Simulation summary

## In₅Sc₃ (space group Cmmm), neutral In vacancy (V_In) (site 1 of 3), 32 atoms per supercell
SCAN+rVV10 results
electronic DOS in a window of about ±0.4 eV centered on the Fermi energy: 0.608 states/eV per atom

## Fe3Co2Pt3Ni4 (space group Pm)
HSE06 hybrid DFT results
electronic DOS in a window of about ±0.4 eV centered on the Fermi energy: 0.244 states/eV per atom
near-E_F spin polarization: -20.61 %
maximum local spin moment: 3.526 Bohr magnetons

## F₃V (space group Pm3̄m), neutral F vacancy (Vac_F), 32 atoms per supercell
r2SCAN meta-GGA results
remark: doubtful
electronic DOS in a window of about ±0.4 eV centered on the Fermi energy: 0.332 states/eV per atom

## LaPd2Al2 (space group P4/nmm)
GGA-PBEsol results
electronic DOS in a window of about ±0.4 eV centered on the Fermi energy: 0.733 states/eV per atom

## B2 TiRu (space group Pm-3m), Mo substituting for Ti, 1 in 16
optPBE-vdW results
electronic DOS in a window of about ±0.4 eV centered on the Fermi energy: 0.453 states/eV per atom

## Ga₂Hf₅Ir (space group Fmmm)
r2SCAN meta-GGA results
electronic DOS in a window of about ±0.4 eV centered on the Fermi energy: 0.947 states/eV per atom

## CuAlGe (space group F-43m), neutral Al interstitial, 24-atom cell
GGA-PBEsol results
electronic DOS in a window of about ±0.4 eV centered on the Fermi energy: 0.282 states/eV per atom

## Ni₂Si₂Zr (space group I4/mmm), Ga substituting for Ni (Ga_Ni), 1 of 10 replaced
HSE06 hybrid DFT results
electronic DOS in a window of about ±0.4 eV centered on the Fermi energy: 0.316 states/eV per atom